Computed values

Q: What does hybrid DFT (HSE06) give for monoclinic Be2ZnCdSi4P8 (C2) (remark: doubtful: it includes the strain energy of another functional's geometry)?
A: The mixing energy relative to BeZnSi2P4 and BeCdSi2P4 in the Ama2 structure is -0.507 meV/atom.